BaSrHfTiO6 (Pmmm)
functional: r²SCAN0
remark: doubtful: it includes the strain energy of another functional's geometry
energy relative to the composition-weighted average of BaSrTi2O6 and BaSrHf2O6 in their Amm2 forms: 17.39 meV/atom